First-principles data

rhombohedral CdHg3Se3Te (R3m, No. 160) | HSE06 | theoretical E_LUMO − E_HOMO 0.153 eV
cubic BaB6 (Pm-3m, No. 221), B_i⁰, 28-atom supercell | HSE06 | theoretical E_LUMO − E_HOMO 0.000 eV
stannite Cu2ZnSiTe4 (I-42m, No. 121), Fe_Si, 1/4 substitution | r2SCAN | theoretical E_LUMO − E_HOMO 0.000 eV
trigonal ordered Hg0.25Zn0.75Se (P3m1, No. 156), Ag_Hg, 1/4 substitution | r2SCANh | theoretical E_LUMO − E_HOMO 0.000 eV
monoclinic SnGe4O9 (C2, No. 5), Cu_i⁰, 28-atom supercell | DD-r2SCANH | theoretical E_LUMO − E_HOMO 1.917 eV | cell spin magnetic moment 1 μ_B | largest atomic spin magnetic moment 0.158 μ_B
orthorhombic In7P3As3Sb (Imm2, No. 44), S_P (site 2 of 3), 1/6 substitution | HSE06 | theoretical E_LUMO − E_HOMO 0.000 eV
trigonal ordered Sn0.0625Ge0.75Si0.1875 (P3m1, No. 156), V_Ge⁰ (site 5 of 12), 64-atom supercell | LDA | theoretical E_LUMO − E_HOMO 0.000 eV
rock-salt SnSe (Fm-3m, No. 225), C_Se, 1/27 substitution | SCAN+rVV10 | theoretical E_LUMO − E_HOMO 0.000 eV
NaLa2NbO6 (R3), neutral Na-on-La antisite (site 1 of 2), 30-atom cell | DD-r2SCANH | theoretical E_LUMO − E_HOMO 3.470 eV | cell spin magnetic moment 2 μ_B | largest atomic spin magnetic moment 0.633 μ_B
trigonal CdHgSeTe (P3m1, No. 156) | HSE06 | theoretical E_LUMO − E_HOMO 0.142 eV
Ga4PAsSb2 (Cm) | PBEsol (remark: doubtful: it relaxed to a cell whose proportions differ from the given one's by over 8%) | theoretical E_LUMO − E_HOMO 0.176 eV
PdAg2F5 (P-1), neutral F vacancy (site 3 of 3), 32-atom cell | HSE06 | theoretical E_LUMO − E_HOMO 1.950 eV | cell spin magnetic moment 1 μ_B | largest atomic spin magnetic moment 0.707 μ_B